First-principles data

formula  system  method  remark  nuclear quadrupole coupling constant C_Q of ⁷¹Ga [MHz]
amorphous InGaZnO4  Ga atom (bonded to 4 O at 1.79 to 1.90 Å), defect-free, quenched sample 3  HSE06 on r2SCAN geometries  such values missed their lab check; a learned potential made the glass  -14.9